{"formula": "HfZrO4", "sg": "Pc", "case": "La-F pair (LaZr–FO), polar orthorhombic phase, Hf and Zr in alternate (001) planes, charge +1, spin 1/2, on the O site with 2 Hf and 1 Zr at a mean 2.11 Å, about C1 symmetry, nucleus: Hf with 7 O at 2.01 to 2.33 Å, 2.09 Å from the atom with the most spin", "xc": "hybrid DFT (HSE06)", "remark": "a lower, rearranged state exists; the isotropic part lacks core polarization", "¹⁷⁷Hf principal hyperfine coupling constant (smallest in magnitude) [MHz]": -23.1, "¹⁷⁷Hf HFC principal value Aii (second largest in magnitude) [MHz]": -24.2, "¹⁷⁷Hf A-tensor eigenvalue of largest magnitude [MHz]": -26.7}
{"formula": "CH3CH(ads) → CH3C(ads) + H(ads) on C54-TiSi2(131) (Si/Ti termination, a < b < c)", "xc": "harmonic transition-state theory on optB88-vdW//rev-vdW-DF2", "remark": "the same calculation in rev-vdW-DF2 missed its lab check on barriers", "log10(kf/s⁻¹) at 200 °C": 5.4, "log10(kf/s⁻¹) at 300 °C": 6.8, "log10(kf/s⁻¹) at 400 °C": 7.7, "log₁₀(k_−1/s⁻¹), reverse step, per site with θ = 1 for each reacting adsorbate, T = 300 °C": 8.3}
{"formula": "dimerized Ge(100) (2×1) fully covered by OH/H pairs, one per dimer, with the OH groups in line along one side of the row", "case": "F atom (in ClF, which has no bond to the surface; bonded to Cl; accepting an H bond from O) of reacted ClF3 (split into ClF (with no bond to the surface) and 2 × F (on Ge)), at a coverage of 0.78/nm²", "xc": "r²SCAN on r²SCAN+rVV10 geometries", "remark": "other products may be lower", "atoms-in-molecules (AIM) charge on F in the ground state [e]": -0.45}
{"formula": "GaN(10-10), with one F on each top Ga and one H on each top N", "case": "band of the antisymmetric Ga-N stretch of NH bonded to three Ga (11 modes per cell), slab model with a cell area of 1.0 nm²", "xc": "r²SCAN+rVV10", "remark": "less sure, as it couples to atoms that were held", "ω_harm (intensity-weighted mean) [cm⁻¹]": 598, "harmonic frequency with H replaced by D [cm⁻¹]": 552}
{"formula": "gas-phase conversion of NiCl2 to Ni(OOH)Cl via protonolysis by H2O2 with release of HCl", "xc": "ωB97M-V//ωB97X-D3(BJ)", "remark": "this method missed its lab check on transition metals' reaction enthalpies", "enthalpy of reaction at 298 K [kJ/mol]": 40.6, "reaction Gibbs energy ΔrG at 100 °C and 1 bar [kJ/mol]": 39.0, "reaction Gibbs energy ΔrG at 200 °C and 1 bar [kJ/mol]": 38.3, "reaction Gibbs energy ΔrG at 300 °C and 1 bar [kJ/mol]": 37.5, "reaction Gibbs energy ΔrG at 400 °C and 1 bar [kJ/mol]": 36.5}
{"formula": "amorphous Ga2O3", "case": "H atom (of a hydroxyl; nearest O at 0.985 and 1.76 Å; its O has Ga at 1.89 Å (which has 4 O), Ga at 2.05 Å (5 O)) at interstitial H (charge -1; as a hydroxyl; nearest metals Ga at 2.3 Å, Ga at 2.3 Å, Ga at 2.4 Å, Ga at 2.5 Å and Ga at 2.9 Å)", "xc": "HSE06 on r²SCAN geometries", "remark": "such values missed their lab check, which had only other elements; a learned potential made the glass; metals trap two of the electrons; includes a lasting rearrangement of the glass", "²H NMR quadrupolar coupling parameter C_Q [MHz]": 0.225, "quadrupole asymmetry parameter η": 0.12}
{"formula": "Si3H8* → SiH3SiHSiH3* + H* step on CsCl-type RuSi(110) with Ru/Si termination and a tmm precoverage of 2.1 nm⁻²", "case": "0.97 nm² cell, tmm: trimethylenemethane", "xc": "harmonic transition-state theory on optB88-vdW//rev-vdW-DF2", "remark": "the same calculation in rev-vdW-DF2 missed its lab check on clean surfaces' barriers; the surface itself rearranges; a bond is so stretched that an adsorbate may be little more than its pieces; the layer rearranges into a higher form than its reference, and a lower one may exist; the barrier may be far too high, as the path may not begin at the reactant's lowest pose", "log₁₀(k_−1/s⁻¹), reverse step, per site with θ = 1 for each reacting adsorbate, T = 300 °C": 7.9}
{"formula": "Ni2Si", "sg": "Pnma", "case": "Ar hopping between interstitial positions, resting state: Ar_Si + kicked-out Si", "xc": "PBEsol on rescaled r²SCAN geometries", "remark": "not checked against measurements; the whole cell distorts with the interstitial, so it may depend much on the cell's size; the small cell strains the interstitial, raising its energy; the small cell strains the saddle, raising its energy; one hop wasn't confirmed by a DFT saddle, so a barrier may be higher; a lower path may have been missed; reaching this path from the most stable site may cost more", "Em (3D diffusion, without ZPE) [eV]": 0.99, "energy barrier to diffusion in 3D with zero-point vibrational energy from r2SCAN [eV]": 0.98}
{"formula": "bare Pd(111)", "case": "C atom (in C2H5; bonded to 2 H and C, and to Pd of the surface; one of 2 alike) of reacted GaEt3 (split into C2H5Ga (on Pd) and 2 × C2H5 (on Pd)), coverage 0.95 per nm²", "xc": "RPBE ΔSCF on r²SCAN+rVV10 geometries", "remark": "its lab check passed, but had no case like this; other products may be lower", "C 1s core-level binding energy relative to EF (calibrated against one experimental peak) [eV]": 283.23}
{"formula": "F on O's site in amorphous InGaZnO4", "case": "at an O site originally bonded to Ga at 1.89 Å, Zn at 1.95 Å, In at 2.12 Å", "xc": "hybrid DFT (HSE06)", "remark": "a learned potential made the glass; not checked against measurements; one site in one model", "Fermi level, counted upwards from the conduction band minimum, at which the ion takes two electrons and parts into a neutral O vacancy and a distant ion (charge +1) [eV]": 0.76}
{"formula": "a-Si2N2O with coverages of 1.7 nm⁻² for NH2, 3.4 nm⁻² for OH and 3.4 nm⁻² for NH", "case": "etch step (*NH)(*O)SiF2 + HF(g) + H2O(g) → (*NH)SiF3 + *OH + H2O(g) (HF breaking the Si-O back bond, with H2O as the proton's relay; once the site has reacted with 1 HF), Si centre, initial d(Si–F) = 1.58, 1.60 Å, d(Si–O) = 1.62 Å, d(Si–N) = 1.68 Å, breaking the bond initially 1.62 Å long, 1.18 nm² cell", "xc": "HSE06-D3(BJ)//r²SCAN+rVV10", "remark": "one patch of a glass that a learned potential made; one site of one small amorphous model; the saddle covers only a later part of the step; the surface is metastable, as it has a lower form", "calculated transition-state bandgap of the thin slab with surface states [eV]": 5.14}
{"formula": "monoclinic HfO2", "sg": "P21/c", "case": "interstitial Ag atom (Ag_i), charge 0, spin 1/2, about C1 symmetry, nucleus: O with 4 Hf at 2.06 to 2.38 Å and 1 Ag at 2.32 Å, 2.32 Å from the atom with the most spin", "xc": "r²SCAN on HSE06 geometries", "remark": "this charge is never the stable one; in a test radical the isotropic part was over 25% off the all-electron value", "a_iso(¹⁷O) [MHz]": -48.2, "¹⁷O anisotropic HFCC A_aniso (A∥ = A_iso + 2A_aniso) [MHz]": -8.96}